{"compound": "InAlP2", "space_group": "Pm", "system": "Se substituting for P (site 1 of 6), 1 in 12", "method": "HSE06", "remark": "doubtful: it includes the strain energy of another functional's geometry", "substitution energy [eV]": 0.67}
{"compound": "ordered InSe0.5S0.5", "space_group": "Imm2, no. 44", "system": "2D form, 1 ML", "method": "rVV10", "hole mass (harmonic mean over directions) [m_e]": 3.770}
{"compound": "MgTe", "space_group": "R3m", "system": "P substituting for Te (site 3 of 3), 1 in 12", "method": "r2SCAN", "remark": "doubtful: the moment doesn't fit the electron count, so bands are partly filled on this k-mesh", "net spin moment of the cell [μB]": 0.851, "largest spin moment on one atom [μB]": 0.273}
{"compound": "La4CSe3", "space_group": "P2/c", "system": "neutral La vacancy (next to 2 C and 4 Se), 32-atom cell, from the pure elements", "method": "vdW-DF3-opt2", "remark": "doubtful: it includes the strain energy of another functional's geometry", "defect formation energy [eV]": 3.23}
{"compound": "MoRh2Zn(110) surface", "space_group": "P4/mmm, no. 123", "system": "3.9 Å thick layer", "method": "HSEsol", "calculated band gap [eV]": 0.00}
{"compound": "Ba4RhO", "space_group": "P2/m", "system": "neutral Rh vacancy, 24-atom cell", "method": "PBEsol", "density of states within about 0.4 eV of the Fermi level [states/eV per atom]": 0.819}
{"compound": "YPtZnAl2(100) surface", "space_group": "I4mm, no. 107", "system": "12.2 Å thick layer", "method": "rev-vdW-DF2", "remark": "doubtful: it includes the strain energy of another functional's geometry", "surface energy [J/m²]": 1.57}
{"compound": "SrTeO4", "space_group": "C2/c", "system": "(001) surface, 8.2 Å film", "method": "r2SCAN", "calculated band gap [eV]": 1.78}
{"compound": "SnSSe", "space_group": "Pccm, no. 49", "method": "r²SCAN+D3(BJ)", "lattice constant a [Å]": 6.283, "lattice constant b [Å]": 9.101, "lattice constant c [Å]": 6.535, "density [g/cm³]": 4.083, "mean distance to the nearest neighbour [Å]": 2.484, "mean distance from Sn to its 4 nearest neighbours [Å]": 2.484}
{"compound": "InGaB2As4", "space_group": "P1", "system": "(010) surface, 7.4 Å film", "method": "HSE06", "electron affinity [eV]": 4.33}
{"compound": "Ga6Al2N5P3", "space_group": "Cm", "system": "neutral Ga interstitial, 32-atom cell, from the pure elements", "method": "r²SCAN+D4", "remark": "doubtful: it includes the strain energy of another functional's geometry", "defect formation energy [eV]": 4.50}
{"compound": "Cu3Al4(11-20) surface", "space_group": "R3m, no. 160", "system": "5.5 Å thick layer", "method": "HSE06", "remark": "doubtful: the cells may differ in a second way, such as a distortion that only some of them made, so their differences needn't come from the stated change", "work function [eV]": 4.19}
{"compound": "YNiAlGa", "space_group": "Cmc21", "method": "HISS", "volume [Å³ per atom]": 17.3}
{"compound": "Sr3Pd4Sb4", "space_group": "Pmmm, no. 47", "method": "rev-vdW-DF2", "density of states within about 0.4 eV of the Fermi level [states/eV per atom]": 0.358}
{"compound": "Ru2GaP", "space_group": "P4/mmm, no. 123", "system": "neutral Ga vacancy (V_Ga), calculated in a cell of 32 atoms", "method": "PBEsol", "remark": "doubtful: the average over energy may be far from the value at the Fermi level itself, and can even change the other way", "density of states within about 0.4 eV of the Fermi level [states/eV per atom]": 0.371}
{"compound": "KBiSSe", "space_group": "R3m, no. 160", "system": "neutral S vacancy (V_S), calculated in a cell of 28 atoms", "method": "HSE06", "mean outward shift of the defect site's first shell of neighbours [Å]": -0.020, "largest shift of a host atom [Å]": 0.189}
{"compound": "ZnN2F2", "space_group": "C2/m", "system": "Ga substituting for Zn, 1 in 7", "method": "r²SCAN+D3(BJ)-ATM", "remark": "doubtful: the cell isn't fully relaxed", "calculated widest gap near the Fermi level [eV]": 5.184, "calculated gap between filled and empty levels [eV]": 0.000}
{"compound": "beta-Nb2C", "method": "HSEsol+SOC", "density of states within about 0.4 eV of the Fermi level [states/eV per atom]": 0.323}
{"compound": "Y3GeTe2", "space_group": "C2/m", "system": "I substituting for Te (site 1 of 3), 1 in 12", "method": "PET-OMat-S (machine-learned potential)", "substitution energy [eV]": 1.14}
{"compound": "TaRuGe", "space_group": "P-6m2", "system": "(11-20) surface, 10.6 Å film", "method": "GAM", "density of states within about 0.2 eV of the Fermi level [states/eV per atom]": 0.893}
{"compound": "Heusler ZrAu2In", "space_group": "Fm-3m, no. 225", "system": "Cu on the Au site (Cu_Au), 1/16 substitution", "method": "r²SCAN+D3(BJ)-ATM", "density of states within about 0.4 eV of the Fermi level [states/eV per atom]": 0.328}
{"compound": "NiAg7Al8", "space_group": "Pm-3m", "method": "HSE06", "calculated band gap [eV]": 0.00}
{"compound": "CsCl-type TiRu(110) surface", "system": "10.8 Å thick layer", "method": "PET-OMAD-S (machine-learned potential)", "surface energy [J/m²]": 2.62}
{"compound": "ScZnIn(10-10) surface", "space_group": "P-62m, no. 189", "system": "6.6 Å thick layer", "method": "HSE06", "calculated band gap [eV]": 0.00}
{"compound": "Pb7S2Se3Te2", "space_group": "P-1, no. 2", "system": "O on the Se site (O_Se) (site 1 of 2), 1/6 substitution", "method": "B3LYP", "calculated widest gap near the Fermi level [eV]": 1.523, "calculated gap between filled and empty levels [eV]": 1.523}
{"compound": "CaZrP2", "space_group": "R3m", "method": "r2SCAN", "volume [Å³ per atom]": 21.7}
{"compound": "Ga7As5Sb2", "space_group": "P1, no. 1", "system": "neutral interstitial O atom (O_i), calculated in a cell of 28 atoms", "method": "AM05", "calculated gap between filled and empty levels [eV]": 0.105}
{"compound": "KNa2VO4", "system": "(100)-oriented film, thickness t ≈ 14 Å (ordered-cell indices), Se substitution at the outermost O sites", "method": "HSE12", "calculated smallest direct gap [eV]": 2.981}
{"compound": "CaY2HfAs4", "space_group": "P2/m, no. 10", "system": "vanadium on the Hf site, 1/4 substitution", "method": "vdW-DF2", "remark": "doubtful: it includes the strain energy of another functional's geometry", "substitution energy [eV]": 2.25}
{"compound": "Fe8CoPt5Ni2", "space_group": "P-1, no. 2", "system": "distant dopant pair", "method": "r2SCAN", "density of states within about 0.4 eV of the Fermi level [states/eV per atom]": 0.658, "spin polarisation near the Fermi level [%]": -59.81, "net spin moment of the cell [μB]": 58.95, "largest spin moment on one atom [μB]": 3.261}
{"compound": "Zr4ZnGa", "space_group": "I422", "system": "neutral Zr interstitial, 24-atom cell, from the pure elements", "method": "HSE06", "remark": "doubtful: it includes the strain energy of another functional's geometry", "defect formation energy [eV]": 3.94}
{"compound": "Ga2B4As3Sb3", "space_group": "P3m1, no. 156", "system": "neutral Ga vacancy (V_Ga) (next to 3 As and 1 Sb), calculated in a cell of 36 atoms", "method": "r2SCAN", "mean outward shift of the defect site's first shell of neighbours [Å]": -0.285, "largest shift of a host atom [Å]": 0.356}